formula	case	functional	remark	VBM relative to the vacuum level above [eV]	CB edge position vs. top vacuum level [eV]
a bilayer of WSiGeN4 (N-Si-N-W-N-Ge-N from the bottom) on WSi2N4 in AbBcBbA CaAbAaC stacking	sites lettered from the bottom, anions in capitals, strained to a common lattice	optB86b-vdW	not checked against measurements	-5.783	-4.048